Simulation summary

We ran DFT-r2SCAN on Er1 H8 K1 N4 [C2/c] and found that its volume is 10.7 Å³/atom.